At the r2SCAN+rVV10 level, a Cl atom (bonded to 3 W of the surface; one of 2 alike) of the adsorbed product of the step TiCl3* → TiCl2* + Cl* (earlier: TiCl4 dissociates at its bond to Cl) on bare W(110) surface (coverage 0.88 per nm²) (remark: the product may have lower forms) shows a shortest bond length Cl-W (to the surface) of 2.48 Å, a longest bond length Cl-W (to the surface) of 2.60 Å and a height above the adsorbate-free surface's top heavy atom of 1.9 Å.